DFT results

When InGaSe3 (space group C2/m) is calculated with r2SCAN meta-GGA, the cell volume per atom is 25.0 Å3/atom.
We ran PET-MAD-S 1.6 (machine-learned potential) on NaCsGeF6 (space group F-43m) and found that its cell volume per atom is 16.9 Å3/atom.
We ran PET-OMAD-S+D3(BJ) (machine-learned potential) on WMoSe4 (space group P-6m2) (-1.2% biaxial strain parallel to (0001)) and found that its cell volume per atom is 18.4 Å3/atom.
When Cs2CdSnBr5Cl (space group Amm2) (under an applied pressure of 6 GPa) is calculated with SevenNet-0 (machine-learned potential), the cell volume per atom is 31.3 Å3/atom.